When ScTi2Zn2 (I4/mmm) is calculated with PBE, the crystallographic density Dx is 5.23 g/cm³, the energy above the convex hull of competing phases is 21 meV atom⁻¹, the E_coh per atom is 3.61 eV per atom and the D(EF) is 0.82 per eV per atom. We ran r2SCAN on Ca2 Ni3 O6 (C2/m) and found that its crystallographic density Dx is 4.83 g/cm³, its energy above the convex hull of competing phases is 78 meV atom⁻¹ and its E_coh per atom is 5.02 eV per atom. We ran r2SCAN on Ag1 F4 Hg1 (P4/mbm) and found that its crystallographic density Dx is 7.61 g/cm³, its energy above the convex hull of competing phases is 15 meV atom⁻¹ and its E_coh per atom is 2.60 eV per atom. We ran r2SCAN+D3 on KHg5Cl11 (C2/m) and found that its crystallographic density Dx is 5.16 g/cm³ and its energy above the convex hull of competing phases is 0 meV atom⁻¹. We ran r2SCAN+U on Ba2 Mo1 O4 (I4/mmm) and found that its crystallographic density Dx is 6.43 g/cm³ and its energy above the convex hull of competing phases is -17 meV atom⁻¹. We ran r2SCAN on Fe1 Pd3 (P6₃/mmc) and found that its crystallographic density Dx is 10.82 g/cm³, its energy above the convex hull of competing phases is 10 meV atom⁻¹, its E_coh per atom is 4.39 eV per atom and its D(EF) is 0.45 per eV per atom. When Pa2USn (P4/mmm) is calculated with r2SCAN, the crystallographic density Dx is 14.01 g/cm³, the energy above the convex hull of competing phases is 32 meV atom⁻¹, the E_coh per atom is 5.53 eV per atom and the D(EF) is 1.50 per eV per atom. We ran PBE on cubic molybdenum monocarbide (Fm3̄m) and found that its crystallographic density Dx is 8.61 g/cm³, its energy above the convex hull of competing phases is 293 meV atom⁻¹, its E_coh per atom is 6.92 eV per atom and its D(EF) is 0.61 per eV per atom. In the lab, MoC (Fm-3m) shows a density of 9.15 g/cm³ (fcc). When LiMgN (lithium magnesium nitride) (Pnma) is calculated with r2SCAN, the crystallographic density Dx is 2.43 g/cm³, the energy above the convex hull of competing phases is -63 meV atom⁻¹ and the E_coh per atom is 3.47 eV per atom. In the lab, LiMgN (antifluorite type) shows a density of 2.41 g/cm³. When Be1 Rh1 (Pm3̄m) is calculated with r2SCAN, the crystallographic density Dx is 8.80 g/cm³, the energy above the convex hull of competing phases is -70 meV atom⁻¹, the E_coh per atom is 5.25 eV per atom and the D(EF) is 0.62 per eV per atom. When Be1 Rh1 (Pm-3m) is measured, the density is 9.036 g/cm³ (X-ray density). When Cr1 Fe2 Ga1 O6 (Pc) is calculated with r2SCAN+U, the crystallographic density Dx is 5.50 g/cm³ and the energy above the convex hull of competing phases is 21 meV atom⁻¹. We ran r2SCAN+U on Ni2 O9 Rb2 Se3 (R3m) and found that its crystallographic density Dx is 4.65 g/cm³ and its energy above the convex hull of competing phases is -6 meV atom⁻¹. We ran r2SCAN on Cu3 Ga5 Rh8 (Pm3̄m) and found that its crystallographic density Dx is 10.74 g/cm³, its E_coh per atom is 4.85 eV per atom and its D(EF) is 0.525 per eV per atom. When monoclinic vanadium sesquioxide is calculated with r2SCAN+U, the crystallographic density Dx is 4.90 g/cm³. Experiment gives V2O3 (corundum, R-3c) a density of 4.87 g/cm³ (given as specific gravity). When YMnGe (P4/nmm) is calculated with r2SCAN, the crystallographic density Dx is 5.98 g/cm³, the E_coh per atom is 4.46 eV per atom and the D(EF) is 0.255 per eV per atom. When K2 Nb4 O17 Rb2 V2 (P3̄m1) is calculated with r2SCAN+rVV10, the crystallographic density Dx is 4.21 g/cm³, the energy above the convex hull of competing phases is 46 meV atom⁻¹ and the E_coh per atom is 6.01 eV per atom. When Mg7 Si2 Te3 (Imm2) is calculated with PBE, the crystallographic density Dx is 2.97 g/cm³ and the E_coh per atom is 2.70 eV per atom. We ran r2SCAN on Ce1 Ru1 Zn1 (Pnma) and found that its crystallographic density Dx is 9.05 g/cm³, its energy above the convex hull of competing phases is 77 meV atom⁻¹, its E_coh per atom is 4.33 eV per atom and its D(EF) is 0.57 per eV per atom. We ran r2SCAN on Ca1 K1 Na1 Pb1 (F4̄3m) and found that its crystallographic density Dx is 4.07 g/cm³, its energy above the convex hull of competing phases is 43 meV atom⁻¹ and its E_coh per atom is 2.05 eV per atom. When Br1 I2 Pd1 (C2/m) is calculated with r2SCAN+rVV10, the crystallographic density Dx is 6.17 g/cm³, the energy above the convex hull of competing phases is 1 meV atom⁻¹ and the E_coh per atom is 2.46 eV per atom. When Sc2MgMn3P3 (Amm2) is calculated with r2SCAN, the crystallographic density Dx is 4.45 g/cm³, the energy above the convex hull of competing phases is 63 meV atom⁻¹, the E_coh per atom is 4.20 eV per atom and the D(EF) is 0.22 per eV per atom. When Al1 Cr1 (Pm3̄m) is calculated with r2SCAN, the crystallographic density Dx is 4.51 g/cm³, the E_coh per atom is 3.77 eV per atom and the D(EF) is 0.34 per eV per atom. When AgO (silver(II) oxide) (P4₂/m) is calculated with r2SCAN, the crystallographic density Dx is 7.60 g/cm³, the energy above the convex hull of competing phases is 14 meV atom⁻¹, the E_coh per atom is 3.00 eV per atom and the D(EF) is 0.52 per eV per atom. In the lab, AgO (P21/c) shows a density of 7.44 g/cm³ (293 K). When Ce3SiCl3 (Pm-3m) is calculated with r2SCAN, the crystallographic density Dx is 4.53 g/cm³, the energy above the convex hull of competing phases is -45 meV atom⁻¹, the E_coh per atom is 4.78 eV per atom and the D(EF) is 0.59 per eV per atom. We ran r2SCAN on K1 Nb1 S2 (P6₃/mmc) and found that its crystallographic density Dx is 4.04 g/cm³, its energy above the convex hull of competing phases is -5 meV atom⁻¹ and its E_coh per atom is 4.69 eV per atom. When Na4 O5 W1 (I4/m) (NSP calculation) is calculated with r2SCAN, the crystallographic density Dx is 4.85 g/cm³ and the E_coh per atom is 4.73 eV per atom. When Al3 C3 Ce1 (P6₃/mmc) is calculated with r2SCAN, the crystallographic density Dx is 4.75 g/cm³, the energy above the convex hull of competing phases is -37 meV atom⁻¹, the E_coh per atom is 5.72 eV per atom and the D(EF) is 0.17 per eV per atom. When Li2MgSiO4 (Pc) is calculated with PBE, the crystallographic density Dx is 2.55 g/cm³, the energy above the convex hull of competing phases is -32 meV atom⁻¹ and the E_coh per atom is 5.32 eV per atom. When Bi4 Hg3 Sr3 (I4̄3d) is calculated with r2SCAN+rVV10, the crystallographic density Dx is 9.12 g/cm³ and the E_coh per atom is 2.48 eV per atom. When H4 Li7 P1 (I4/mmm) is calculated with PBEsol, the crystallographic density Dx is 1.17 g/cm³. We ran PBE on CaZn2Ge2 (I4/mmm) and found that its crystallographic density Dx is 5.27 g/cm³, its energy above the convex hull of competing phases is 12 meV atom⁻¹, its E_coh per atom is 2.63 eV per atom and its D(EF) is 0.40 per eV per atom. We ran r2SCAN on Au2 Ba3 H8 (I4/mmm) and found that its crystallographic density Dx is 6.96 g/cm³, its energy above the convex hull of competing phases is 42 meV atom⁻¹, its E_coh per atom is 2.87 eV per atom and its D(EF) is 0.08 per eV per atom.